DFT results

At the DFT-r2SCAN level, monoclinic Al1 Au3 Y1 (P2_1/m, no. 11) shows a small-sphere absorption in water over the 400–700 nm range of 20 μm²/μm³ and a small-sphere absorption in water over the 700–1350 nm range of 4.2 μm²/μm³.
According to DFT-r2SCAN, orthorhombic Ga3 Pt1 Ru2 (Cmmm, no. 65) has a Ru 4d PDOS at EF (states/eV/Ru atom) of 0.35, a Pt 5d PDOS at EF (states/eV/Pt atom) of 0.11, a Ga 4s PDOS at EF (states/eV/Ga atom) of 0.027 and a Ga 4p PDOS at EF (states/eV/Ga atom) of 0.083.
According to r2SCAN+rVV10, monoclinic Br2 Rh2 S1 Se1 (Cm, no. 8) has an average Bader volume per Rh atom of 15.2 Å³, an average Bader volume per Se atom of 24.1 Å³, an average Bader volume per S atom of 22.5 Å³ and an average Bader volume per Br atom of 27.2 Å³.
According to DFT-r2SCAN, tetragonal La2 Mg1 Zr1 (P4/mmm, no. 123) has a per-atom electron population of the occupied La(5d) states of 2.7, a band center ε_5d − EF of occupied La states of -1.18 eV, a per-atom electron population of the occupied La(4f) states of 0.1, a band center ε_4f − EF of occupied La states of -0.65 eV, a per-atom electron population of the occupied Zr(4d) states of 2.9 and a band center ε_4d − EF of occupied Zr states of -0.87 eV.
At the DFT-r2SCAN level, WMoB2 (I41md) shows a volume of 10.3 Å³ per atom.
According to r2SCAN+U, rhombohedral Ce1 I6 Na2 Tl1 (R3, no. 146) has a volume of 43.1 Å³ per atom.
At the DFT-r2SCAN level, cubic Ag3 Cl12 Li4 Rb1 (Im-3, no. 204) shows a Fermi-level density of states of 0.74 per eV per atom.
At the DFT-HSE06 level, hexagonal K1 Lu1 Po2 (P6_3/mmc, no. 194) shows a calculated minimum direct energy gap of 2.13 eV, a bandgap calculated with spin–orbit coupling (SOC) of 0.85 eV and a calculated Eg^dir (with SOC) of 1.23 eV.
At the DFT-r2SCAN level, tetragonal Al1 Nb14 Ti1 (P4/mmm, no. 123) shows a mean net atomic charge of Ti from Bader analysis of 0.94 e, a mean net atomic charge of Nb from Bader analysis of -0.04 e and a mean net atomic charge of Al from Bader analysis of -0.32 e.
According to r2SCAN+U shifted to the HSE06 gap, BiMgCrO5 (P21/c) has a refractive index n at 589 nm for polarisation normal to (100) of 2.23, a refractive index nc at 589 nm of 2.73 and a RI at 589 nm (along b) of 3.02.
According to r2SCAN+U, CuNiGaF6 (P-31c) has an average spin moment per Ni atom including induced moments of 2 Bohr magnetons.
At the r2SCAN+rVV10 level, rhombohedral Cl6 Re1 (R-3, no. 148) shows a NN Re–Cl separation of 2.28 Å.
At the DFT-r2SCAN level, rhombohedral Cr8 Mn3 S16 Zn1 (R3m, no. 160) shows an average Bader volume per Zn atom of 13.7 Å³, an average Bader volume per Mn atom of 13.9 Å³, an average Bader volume per Cr atom of 9.7 Å³ and an average Bader volume per S atom of 23.7 Å³.
At the r2SCAN+rVV10 level, CsSbCl4 (C2/m) shows a G of 8.1 GPa, a Young modulus of 20.9 GPa, a Poisson's coefficient ν of 0.29, a mass density of 3.62 g/cm3, a bulk modulus of elasticity of 16.5 GPa and a Ranganathan–Ostoja-Starzewski anisotropy index of 0.57.
At the DFT-r2SCAN level, monoclinic As6 Ni1 Pd1 (C2/m, no. 12) shows a Fermi-level density of states of 0.54 per eV per atom.
At the DFT-r2SCAN level, tetragonal Nb4 Ru5 Zn1 (P4/mmm, no. 123) shows a B0 of 231 GPa.